We ran r2SCAN on VFeB3 in Cmcm and found that its color coordinate L* is 77, its redness (a*) is 2, its CIELAB b* is 2 and its chroma C* is 3. When tetragonal VPdGa2 intermetallic in P4/mmm, #123 is calculated with r2SCAN, the color coordinate L* is 79, the redness (a*) is 0.00, the CIELAB b* is 2 and the chroma C* is 2. We ran r2SCAN on SrMgIrZn in R3m and found that its color coordinate L* is 79, its redness (a*) is 0.00, its CIELAB b* is -3 and its chroma C* is 3. We ran r2SCAN on hexagonal magnesium cobalt phosphide (Mg2Co3P) in P63/mmc, #194 and found that its color coordinate L* is 77, its redness (a*) is 1, its CIELAB b* is -1 and its chroma C* is 1. We ran r2SCAN on HfCu2Au in Pmmn and found that its color coordinate L* is 76, its redness (a*) is 1, its CIELAB b* is 2 and its chroma C* is 2. When tetragonal WPd6Al intermetallic in P4/mmm, #123 is calculated with r2SCAN, the color coordinate L* is 85, the redness (a*) is -4, the CIELAB b* is 1 and the chroma C* is 4. We ran r2SCAN on orthorhombic Ta4RhIr3 intermetallic in Pmmm, #47 and found that its color coordinate L* is 76, its redness (a*) is -3, its CIELAB b* is -6 and its chroma C* is 7. We ran r2SCAN on orthorhombic Sr2Cu5Zn4 intermetallic in Fmmm, #69 and found that its color coordinate L* is 88, its redness (a*) is -1, its CIELAB b* is 12 and its chroma C* is 12. We ran r2SCAN on TaVNiPt in Pmmm and found that its color coordinate L* is 82, its redness (a*) is 1, its CIELAB b* is 7 and its chroma C* is 7. We ran r2SCAN on Sc6Rh5Ag in Immm and found that its color coordinate L* is 72, its redness (a*) is 8, its CIELAB b* is 18 and its chroma C* is 19. When orthorhombic Mg3Ru intermetallic in Pmmn, #59 is calculated with r2SCAN, the color coordinate L* is 79, the redness (a*) is -1, the CIELAB b* is 6 and the chroma C* is 6. We ran r2SCAN on MgNi2Al3 in P4/mmm and found that its color coordinate L* is 79, its redness (a*) is 0.00, its CIELAB b* is 2 and its chroma C* is 2.